At the MACE-MPA-0 (machine-learned potential) level, Pt_Ni^{0} in Y3Pt2Ni in P2_1/m, monoclinic (24-site supercell, all Δμ = 0 relative to the elemental phases) shows a defect formation enthalpy ΔHf of -1.6 eV.
At the vdW-DF2 level, a neutral Fe-on-Ta antisite in Ta4FeP in P4/mcc (24-atom cell, from the pure elements) (remark: doubtful: it includes the strain energy of another functional's geometry) shows a defect formation enthalpy ΔHf of 0.2 eV.
At the PET-OMat-S (machine-learned potential) level, Zn_i^{0} in zinc metastannate in R32, rhombohedral (40-site supercell, all Δμ = 0 relative to the elemental phases) shows a defect formation enthalpy ΔHf of 2.5 eV.
At the r2SCAN+rVV10 level, V_F^{0} (2-fold site) in FeBi2F8 in C2/m, monoclinic (33-site supercell, all Δμ = 0 relative to the elemental phases) (remark: doubtful: it includes the strain energy of another functional's geometry) shows a defect formation enthalpy ΔHf of 4.9 eV.
At the r2SCAN+rVV10 level, a neutral O interstitial in Cr in Im-3m (32-atom cell, from the pure elements) (remark: doubtful: it includes the strain energy of another functional's geometry) shows a defect formation enthalpy ΔHf of -0.3 eV.
At the MS-B86bl level, V_Ta^{0} in TaMo7 in P4/mmm, tetragonal (32-atom simulation cell, Ta-rich chemical potentials) (remark: doubtful: it includes the strain energy of another functional's geometry) shows a defect formation enthalpy ΔHf of 4.1 eV.
According to LDA, V_Sn^{0} in La6NiSn2 in P31m, trigonal (27-site supercell, all Δμ = 0 relative to the elemental phases) (remark: doubtful: it includes the strain energy of another functional's geometry) has a defect formation enthalpy ΔHf of 3.1 eV.
According to r2SCAN+rVV10, H_i^{0} in K2ThSnSe4 in P2/m, monoclinic (32-site supercell, all Δμ = 0 relative to the elemental phases) (remark: doubtful: it includes the strain energy of another functional's geometry) has a defect formation enthalpy ΔHf of 1.7 eV.